Crystal	Space group	System	Method	Remark	Result
α-Al2O3	R-3c	O self-interstitial paired with Ga on the Al site, minimum-energy configuration at every charge state	DD-r2SCAN	the supercell may bias an open shell's anisotropy; not checked against measurements	lowest of the three principal elastic dipole components, charge +1, Fermi level pinned to the VBM (positive = lattice dilation) 14.7 eV; intermediate principal value of the force dipole tensor (elastic dipole, positive for dilation of the crystal) in the +1 charge state, EF at the valence band top 17.5 eV; P1 in the +1 charge state for EF = Ev (elastic dipole principal values ordered P1 ≥ P2 ≥ P3, positive for dilatation of the crystal) 30.3 eV
hexagonal GaN	-	Ge on the Ga site paired with Ca on the Ga site, minimum-energy configuration at every charge state	r2SCAN meta-GGA	not checked against measurements	lowest eigenvalue of the elastic dipole tensor in charge state 0 (positive for lattice expansion) 10.4 eV; intermediate eigenvalue of the elastic dipole tensor in charge state 0 (positive for lattice expansion) 12.8 eV; largest principal value of the elastic dipole tensor in charge state 0 (positive for lattice expansion) 13.1 eV
HfZrO4	Pc	W on Hf's site next to Y on Hf's site, an ordered alloy, in its lowest form at each charge	r2SCAN meta-GGA	the supercell may bias an open shell's anisotropy; not checked against measurements	lowest eigenvalue of the elastic dipole tensor in charge state 0 (positive for lattice expansion) 1.9 eV; intermediate eigenvalue of the elastic dipole tensor in charge state 0 (positive for lattice expansion) 4.4 eV; largest principal value of the elastic dipole tensor in charge state 0 (positive for lattice expansion) 5.9 eV
rhombohedral LaAlO3	R-3c	interstitial P, in the lowest form on its migration path	r2SCAN meta-GGA	rough, as the host's stress is far from linear; depends on the cell's size; a rival form or path lies close; not checked against measurements	lowest of the three principal elastic dipole components, charge -1, Fermi level pinned to the VBM (positive = lattice dilation) 28.8 eV; intermediate principal value of the force dipole tensor (elastic dipole, positive for dilation of the crystal) in the -1 charge state, EF at the valence band top 34.1 eV; P1 in the -1 charge state for EF = Ev (elastic dipole principal values ordered P1 ≥ P2 ≥ P3, positive for dilatation of the crystal) 51.1 eV
wurtzite AlN	-	Mg on the Al site paired with C on the N site, minimum-energy configuration at every charge state	DD-r2SCAN	the pair may not be bound; not checked against measurements	lowest of the three principal elastic dipole components, charge -2, Fermi level pinned to the VBM (positive = lattice dilation) -3.9 eV; intermediate principal value of the force dipole tensor (elastic dipole, positive for dilation of the crystal) in the -2 charge state, EF at the valence band top 23.6 eV; P1 in the -2 charge state for EF = Ev (elastic dipole principal values ordered P1 ≥ P2 ≥ P3, positive for dilatation of the crystal) 23.6 eV
Si2N2O	Cmc2_1	vanadium on the Si site, minimum-energy configuration at every charge state	r2SCAN meta-GGA	the supercell may bias an open shell's anisotropy; not checked against measurements	lowest eigenvalue of the elastic dipole tensor in charge state 0 (positive for lattice expansion) 2.4 eV; intermediate eigenvalue of the elastic dipole tensor in charge state 0 (positive for lattice expansion) 6.8 eV; largest principal value of the elastic dipole tensor in charge state 0 (positive for lattice expansion) 8.6 eV
quartz (SiO2)	P3_221	K at an interstitial site paired with Mg on the Si site, minimum-energy configuration at every charge state	HSE06 hybrid DFT	depends on the cell's size; not checked against measurements	lowest of the three principal elastic dipole components, charge -1, Fermi level pinned to the VBM (positive = lattice dilation) 1.7 eV; intermediate principal value of the force dipole tensor (elastic dipole, positive for dilation of the crystal) in the -1 charge state, EF at the valence band top 10.1 eV; P1 in the -1 charge state for EF = Ev (elastic dipole principal values ordered P1 ≥ P2 ≥ P3, positive for dilatation of the crystal) 20.3 eV
cubic Y2O3	Ia-3	C on O's site next to a vacancy of O, in the lowest form on its migration path	HSE06 hybrid DFT	a rival form or path lies close; not checked against measurements	lowest of the three principal elastic dipole components, charge -2, Fermi level pinned to the VBM (positive = lattice dilation) 7.1 eV; intermediate principal value of the force dipole tensor (elastic dipole, positive for dilation of the crystal) in the -2 charge state, EF at the valence band top 10.1 eV; P1 in the -2 charge state for EF = Ev (elastic dipole principal values ordered P1 ≥ P2 ≥ P3, positive for dilatation of the crystal) 15.3 eV
4H-SiC	P63mc	Ga on Si's site next to a vacancy of C, in its lowest form at each charge	HSE06 hybrid DFT	not checked against measurements	lowest of the three principal elastic dipole components, charge +1, Fermi level pinned to the VBM (positive = lattice dilation) 0.8 eV; intermediate principal value of the force dipole tensor (elastic dipole, positive for dilation of the crystal) in the +1 charge state, EF at the valence band top 3.4 eV; P1 in the +1 charge state for EF = Ev (elastic dipole principal values ordered P1 ≥ P2 ≥ P3, positive for dilatation of the crystal) 4.7 eV
cubic diamond (C)	-	Al at a substitutional site paired with Al at a substitutional site, minimum-energy configuration at every charge state	HSE06 hybrid DFT	the pair may not be bound	lowest of the three principal elastic dipole components, charge -1, Fermi level pinned to the VBM (positive = lattice dilation) 37.3 eV; intermediate principal value of the force dipole tensor (elastic dipole, positive for dilation of the crystal) in the -1 charge state, EF at the valence band top 58.1 eV; P1 in the -1 charge state for EF = Ev (elastic dipole principal values ordered P1 ≥ P2 ≥ P3, positive for dilatation of the crystal) 61.3 eV
diamond cubic Si	Fd-3m	Au on Si's site next to interstitial O, in its lowest form at each charge	HSE06 hybrid DFT	-	lowest eigenvalue of the elastic dipole tensor in charge state 0 (positive for lattice expansion) -0.1 eV; intermediate eigenvalue of the elastic dipole tensor in charge state 0 (positive for lattice expansion) 5.0 eV; largest principal value of the elastic dipole tensor in charge state 0 (positive for lattice expansion) 20.1 eV